{"compound": "Sc3Se2S", "space_group": "Immm", "system": "+2% uniaxial strain along [001]", "method": "HSE12s", "density of states within about 0.2 eV of the Fermi energy [states/eV per atom]": 0.426, "energy relative to the unstrained structure [meV atom⁻¹]": 2.354, "uniaxial stress (tension positive) [GPa]": 1.927}
{"compound": "CrB-type NbB", "space_group": "Cmcm", "system": "+1.5% biaxial strain in the (010) plane", "method": "OFR2", "density of states within about 0.2 eV of the Fermi energy [states/eV per atom]": 0.230, "average Fermi velocity [10⁵ m/s]": 5.761, "energy relative to the unstrained structure [meV atom⁻¹]": 9.423, "average in-plane stress (tensile positive) [GPa]": 8.942}
{"compound": "tetragonal AuPd₃", "space_group": "I4/mmm", "method": "BEEF-vdW", "density of states within about 0.2 eV of the Fermi energy [states/eV per atom]": 1.720, "average Fermi velocity [10⁵ m/s]": 2.148}
{"compound": "orthorhombic W₅Cu", "space_group": "Cmmm", "method": "r²SCAN", "density of states within about 0.2 eV of the Fermi energy [states/eV per atom]": 0.716, "unscreened plasma energy averaged over polarisation directions [eV]": 4.309, "(ρλ)_avg over directions [10⁻¹⁶ Ω m²]": 12.72}
{"compound": "trigonal ordered TiS₀.₅Se₀.₅Te", "space_group": "P3m1", "method": "r²SCAN+D3(BJ)", "density of states within about 0.2 eV of the Fermi energy [states/eV per atom]": 0.600}
{"compound": "tetragonal ditantalum silicide (Ta₂Si)", "space_group": "I4/mcm", "system": "+1.2% isotropic strain within the (110) plane", "method": "optB86b-vdW", "density of states within about 0.2 eV of the Fermi energy [states/eV per atom]": 0.564}
{"compound": "trigonal Zr₂Nb₂VN₅", "space_group": "P3m1", "system": "in the Ta₂Nb₂VN₅ lattice", "method": "WC", "density of states within about 0.2 eV of the Fermi energy [states/eV per atom]": 0.341}
{"compound": "monoclinic Zr₂V₂CN₃", "space_group": "Pm", "method": "GGA-PBEsol", "density of states within about 0.2 eV of the Fermi energy [states/eV per atom]": 0.374, "G_Hill [GPa]": 167.5, "E_Hill [GPa]": 415.6, "Voigt-Reuss-Hill Poisson ratio ν_VRH": 0.240, "vL (polycrystal) [km/s]": 8.474, "aggregate shear-wave velocity VS [km/s]": 4.954}